Calculated properties

cubic CaCl$_{2}$ [No. 225], (110) face, 4.7 Å film
functional: rev-vdW-DF2
electron affinity: 2.25 eV

monoclinic SnSSe [No. 8]
functional: HSE06@PBE
theoretical smallest direct gap: 1.459 eV